Calculated properties

rock-salt ScSe [Fm-3m, No. 225], -3% biaxial strain parallel to (111) | r2SCAN | density of states within about 0.2 eV of the Fermi energy: 0.569 states/eV per atom | mean Fermi velocity ⟨v_F⟩: 6.592 10⁵ m/s | strain energy per atom: 13.40 meV per atom | average in-plane stress (tensile positive): -3.447 GPa
GeCl3F3Si [C2/m] | rVV10 | V/N: 22.8 Å³ per atom